Formula; System; Theory; Remark; Result
hydroxylated bixbyite In2O3(111) substrate with 3.4 × 10¹⁴ bridging OH groups/cm²; "surface In atom (bonded to 5 O; 1.5 Å below the adsorbate-free surface's top heavy atom) beside the adsorbed product of the step O-InMe2* + H2O2 → O-InMe(OMe)* + H2O (earlier: InMe3 binds at O-H and loses Me as CH4), surface coverage 0.56 nm⁻²"; r2SCAN ΔSCF on r2SCAN+rVV10 geometries; "its lab check passed, but had no case like this; the product may have lower forms"; "In 3d5/2 CLS relative to the substrate component 0.51 eV; initial-state term of ΔE_B(In 3d5/2) relative to the substrate line 0.47 eV; core-hole screening contribution to the In 3d5/2 BE shift relative to the substrate signal 0.04 eV"
bare InP(110); "surface In atom (bonded to 3 P, and to F of the adsorbate; 0.3 Å below the adsorbate-free surface's top heavy atom) beside the adsorbed product of the step WF6 → WF5* + F*, coverage 0.68 per nm²"; r2SCAN ΔSCF on r2SCAN+rVV10 geometries; "its lab check passed, but had no case like this; the product may have lower forms"; "In 3d5/2 CLS relative to the substrate component -0.07 eV; initial-state term of ΔE_B(In 3d5/2) relative to the substrate line -0.43 eV; core-hole screening contribution to the In 3d5/2 BE shift relative to the substrate signal 0.36 eV"
pristine p(2×2)-reconstructed Ge(100) with buckled dimers; "In atom (in CH3In; bonded to C, and to 2 Ge of the surface) of the adsorbed product of the step InMe2* → InMe* + Me* (earlier: InMe3 dissociates at its bond to Me), surface coverage 0.78 nm⁻²"; r2SCAN ΔSCF on r2SCAN+rVV10 geometries; "not checked against measurements; the product may have lower forms"; "ΔCEBE(In 3d5/2) relative to In bonded to 3 C in gas-phase InMe3 -1.46 eV; initial-state In 3d5/2 binding-energy shift with respect to In bonded to 3 C in the gas-phase InMe3 molecule 1.32 eV; core-hole screening contribution to the In 3d5/2 BE shift, referenced to In bonded to 3 C in gaseous TMI -2.78 eV"